When a (001) slab of strontium manganese molybdenum oxide Sr2MnMoO6 [I4/m] (terminated by half a plane of Sr over O) is calculated with r²SCAN+U, the azimuthally averaged tensile surface stress is -1.9 N/m. When the C10H18Cu2N4O10 (01-1) surface [P-1] (terminated by H over H, half a plane of H and N) is calculated with r²SCAN+rVV10, the azimuthally averaged tensile surface stress is -0.1 N/m. We ran r²SCAN on the Bi12SiO20 (310) surface [I23] (terminated by Bi (out of Bi2O3) over half a plane of O, 3 O, half a plane of O, O, BiO3 (out of Bi2O3) and Bi2O) and found that its azimuthally averaged tensile surface stress is 0.2 N/m. When the (10-11) surface of Sr3MnN3 [P63/m] (ending in Sr over SrN) is calculated with r²SCAN, the azimuthally averaged tensile surface stress is -0.1 N/m. When the ordered TiGe0.5Si0.5 (100) surface [P2_1/m] (terminated by Ti over Ge) is calculated with r²SCAN, the azimuthally averaged tensile surface stress is 1.6 N/m. We ran r²SCAN on the (10-10) surface of TbIrIn [P-62m] (ending in Tb over Ir) and found that its azimuthally averaged tensile surface stress is 0.5 N/m. When the fcc Sm (110) surface (terminated by half a plane of Sm over Sm) is calculated with r²SCAN, the azimuthally averaged tensile surface stress is 1.1 N/m. We ran r²SCAN on the (001) surface of HfNiZn5 [P4/mmm] (ending in half a plane of Ni over 2 Zn) and found that its azimuthally averaged tensile surface stress is 0.1 N/m. We ran r²SCAN on a (10-11) slab of copper manganese titanium sulfide Cu2MnTi3S8 [R-3m] (terminated by half a plane of Ti over Cu) and found that its azimuthally averaged tensile surface stress is -0.8 N/m. When a (112) slab of tungsten manganese boride WMn2B4 [Immm] (terminated by B over MnB) is calculated with r²SCAN, the azimuthally averaged tensile surface stress is 4.2 N/m. When the (10-11) surface of Ti5C4N [R-3m] (ending in half a plane of N over Ti) is calculated with r²SCAN, the azimuthally averaged tensile surface stress is -1.2 N/m. We ran r²SCAN on a (010) slab of Y5Co5Ga intermetallic [Cmcm] (terminated by 3 Y over 2 Co) and found that its azimuthally averaged tensile surface stress is 1.7 N/m.